Computed values

Within r2SCAN with independent particles and HSE06's gap, at 1550 nm, tetragonal Ag2HgO2 (silver mercury oxide) (space group P4_32_12, no. 96) (gap: HSE06, wavelength: 1550, thickness: 500) is found to have a refractive index at 1550 nm (for photon energies below the direct gap) of 2.59 and a refractive-index anisotropy Δn at 1550 nm (when below the direct energy gap) of 0.183.